DFT results

Task: estimate the one-shot HSE06 on r2SCAN+rVV10 orbitals and geometries result for a freestanding (101)-oriented tetragonal Hf₀.₅Zr₀.₅O₂ (P42/nmc) thin film with a thickness of 5 cation layers (indexed on a 3.6 × 3.6 × 5.2 Å cell, Hf and Zr in alternate planes, with 1 × (O replaced by 2 F) on each face per 45 Å² cell) (remark: not checked against measurements; the bare film is only metastable).
Answer: ΔE per O → 2 F exchange vs. the bare slab (HF in, H₂O out, negative if favorable) -2.471 eV and shift in bulk-based ionization potential from the bare-slab value (averaged over both surfaces) 0.78 eV